{"formula": "tetragonal HgAl2Te4", "sg": "I-42m", "xc": "HSEsol", "ΔHf [eV per atom]": -0.48}
{"formula": "tetragonal Cs4CoO4", "sg": "I-4", "xc": "DFT-PBE", "volume per atom [Å³ per atom]": 26.9}